monoclinic NbW₂Mo₂S₁₀ (Cm), two-dimensional (2D) nanosheet, 2 ML / HSEsol / theoretical VBM–CBM gap: 0.00 eV
trigonal CaLa₂Te₃ (P3̄m1), (101̄0) surface, slab thickness = 15.5 Å / LDA (remark: doubtful: it includes the strain energy of another functional's geometry) / E_surf: 1.04 J/m²
hexagonal Ca₃PtAl₃Sn₂ (P6̄2m), (101̄0) surface, slab thickness = 18.8 Å / LDA (remark: doubtful: it includes the strain energy of another functional's geometry) / E_surf: 1.05 J/m²
Fe6Co (R-3m), (0001) surface, 5.7 Å film / MEAM (force field) / E_surf: 2.60 J/m²
Sc2PdAu (P4/mmm), (110) surface, 9.4 Å film / MS-PBEl (remark: doubtful: it includes the strain energy of another functional's geometry) / E_surf: 1.24 J/m²
monoclinic Zr₃Se₄Te₂ (C2/m) / rVV10 / frequency of the lowest Γ-point optical mode (negative values denote imaginary frequencies): 51.42 cm⁻¹
tetragonal Sc₂Rh₄Pt₂B (I4/mmm), (101) surface, slab thickness = 9.2 Å / PBEsol / theoretical VBM–CBM gap: 0.00 eV
orthorhombic La₂Zn₂Al₃ (Cmcm), Y_La center (12-fold site), Y doping level: 25% / r2SCAN / lattice parameter a: 4.513 Å / length of lattice vector b: 19.28 Å / lattice constant c: 7.157 Å / average nearest-neighbor distance at the 12-coordinate dopant site: 3.208 Å / ΔV_atom/V_atom: -3.044 %
RhTeCl, neutral V_Rh center in a sheet, 36-atom supercell / HSE06 / theoretical maximum gap around the Fermi energy: 1.037 eV / theoretical HOMO-LUMO energy gap ΔEHL: 1.037 eV / net spin magnetisation per cell: 1 μ_B / largest local spin magnetic moment μ_spin: 0.212 μ_B
monoclinic Ta₂W₂C₃Si (C2/m), (010) surface, slab thickness = 4.6 Å / HSE06 / theoretical VBM–CBM gap: 0.00 eV
Cr2Rh5 (C2/c) / PBEsol / frequency of the lowest Γ-point optical mode (negative values denote imaginary frequencies): 122.7 cm⁻¹
trigonal InGa₂PAs₂ (P3m1) / r2SCAN0 / theoretical maximum gap around the Fermi energy: 1.585 eV / theoretical HOMO-LUMO energy gap ΔEHL: 1.585 eV
RbBaBr3 (Pmmn), (100) surface, 7.3 Å film / r2SCAN / ionization potential: 5.66 eV
orthorhombic Ta₂Rh₅Ni (Pbam), Pt_Ni center, 1/4 substitution / PBEsol / near-Fermi-level density of states (DOS, window half-width ≈ 0.4 eV): 0.620 states/eV per atom
rhombohedral cesium calcium iodide (R3̄c), (101̄0) surface, slab thickness = 5.0 Å / HSE06 / CBM depth below vacuum: 2.10 eV
orthorhombic FeNi₃ (Fmmm) / PBEsol+DMFT / maximum long-time d-shell magnetic moment in the paramagnetic phase: 2.511 μ_B / largest unscreened (instantaneous) d-shell local moment: 2.738 μ_B
tetragonal Ti₂IrRh₉ (P4/mmm), neutral V_Ti center, vs. pure elements, 48 atoms/cell / HSE06 (remark: doubtful: it includes the strain energy of another functional's geometry) / E_f: 5.31 eV
hexagonal ScZrIn (P6₃/mmc), (101̄0) surface, slab thickness = 4.3 Å / r2SCAN / mean nearest-neighbor separation: 2.969 Å / geometric slab thickness excluding atomic radii: 3.279 Å / closest atom–atom distance: 2.914 Å
MgCd3Zn2O6 (Pm), Cu substituting for Zn (site 1 of 2), 1 in 4 / WC / net spin magnetisation per cell: 1.031 μ_B / largest local spin magnetic moment μ_spin: 0.545 μ_B
orthorhombic SrAg₅Se₄ (Immm), neutral V_Se center (6-fold site), 30-atom supercell / LDA / near-Fermi-level density of states (DOS, window half-width ≈ 0.4 eV): 0.422 states/eV per atom
YScO3 (Pnma) / r2SCAN / bulk modulus: 178 GPa
tetragonal Ru2Si3 (P-4c2) / PBEsol+DMFT / maximum long-time d-shell magnetic moment in the paramagnetic phase: 0.000 μ_B / largest unscreened (instantaneous) d-shell local moment: 1.419 μ_B
tetragonal Pt₅Zn (P4/mmm) / PET-OMat-S (machine-learned potential) / bulk modulus: 218 GPa
ZrAu2Al (Fm-3m), Hf substituting for Zr, 1 in 8 / r2SCAN / lattice parameter a: 6.606 Å / average nearest-neighbor distance at the 8-coordinate dopant site: 2.816 Å / ΔV_atom/V_atom: -0.193 %